Crystal	Space group	Case	Functional	Remark	Result	observed
Ag2 La1 P2 Sr1	P-3m1	-	r2SCAN+SOC	-	mean density of states in a window of roughly ±0.2 eV centred on EF 0.341 states/eV per atom	-
Mg1 S1 Se1 Te1 Zn2	C2	-	optB88-vdW	-	harmonic average of the effective mass of holes over crystal directions 0.340 m₀	-
Cl6 Nb1 Rb2	Fm-3m	-	r2SCAN	-	calculated bandgap energy 0.00 eV	-
Ge4 Mn1 Ti7	C2/m	(001) plane strained biaxially by +0.8%	r2SCAN	-	mean atomic volume 15.7 Å³ per atom	-
Al3 Ru2	I4/mmm	-	PBEsol	-	intrinsic resistivity at 300 K 8.9 μΩ-cm	-
Cd1 Hg1 Se3 Zn1	Cc	-	HSE06	-	calculated smallest direct gap 1.097 eV	-
Mg7 Se2 Te5	R3m	-	PBEsol	-	E_form -0.92 eV per atom	-
C1 Ge1 Si2	Pmn2₁	uniaxial strain ∥ [010]: +2.4%	HSE06	-	mean density of states in a window of roughly ±0.2 eV centred on EF 0.144 states/eV per atom	-
Co3 Mo1	I4/mmm	constrained to the MoPt₃ lattice	SevenNet-0 (machine-learned potential)	-	lowest optical-branch frequency at the BZ center (negative for an imaginary mode) -123.0 1/cm	-
BaVO2	R-3m	-	LAK	not the ground state	total magnetic moment per atom 0.72 μB per atom	-
L12 TiPt3	Pm-3m	-	PBEsol	-	mean density of states in a window of roughly ±0.2 eV centred on EF 0.418 states/eV per atom; average vF 2.608 10⁵ m/s	-
Al1 As6 In5	P3m1	-	HSE06	-	E_form -0.38 eV per atom	-
In2 Pd1 Zr1	P4/mmm	-	HSE06	-	calculated bandgap energy 0.00 eV	-
Hg1 Si1 Te1	Pmn2₁	-	r2SCAN	-	E_form 0.20 eV per atom	-
β-Mg₂Si	-	uniaxial strain ∥ [111]: -1%	PBEsol	doubtful: the gap is so narrow that the bands may be crossed or inverted	calculated bandgap energy 0.05 eV	unstrained Mg2Si (antifluorite, Fm-3m): band gap = 0.77 eV (0 K)
Au1 In1 Sn1	F-43m	constrained to the InNiSn lattice	r2SCAN	-	λep 0.344; 300 K electron mean free path 16.22 nm	-